| Formula | Space group | Case | Method | Remark | E_surf [J/m2] |
|---|---|---|---|---|---|
| HgIn4As4Se | R3m | (11-20) surface plane, 6.5 Å thick film | HSE06 | doubtful: it includes the strain energy of another functional's geometry | 0.49 |
| PtAgCu2 | R-3m | (11-20) surface plane, 4.1 Å thick film | r2SCAN | - | 1.67 |
| La2Cu2O5 | C2/m | (100) surface plane, 6.1 Å thick film | SevenNet-0 (machine-learned potential) | - | 0.49 |
| Sc5Pd4Al | P4/mmm | (110) surface plane, 9.3 Å thick film | BEEF-vdW | doubtful: it includes the strain energy of another functional's geometry | 1.25 |